Q: What does SCAN+rVV10 give for a neutral missing selenium atom (site 1 of 4) in Mo3 S4 Se4 Ti1 in P3m1, trigonal (calculated in a cell of 36 atoms)?
A: The mean density of states in a window of roughly ±0.4 eV centred on EF is 0.176 states/eV per atom.

Q: What does DFT-PBEsol give for NpPd2Ge2 in I4/mmm?
A: The mean density of states in a window of roughly ±0.2 eV centred on EF is 1.862 states/eV per atom, the spin polarization P close to the Fermi level is 59.92 % and the maximum local spin moment is 3.589 μ_B.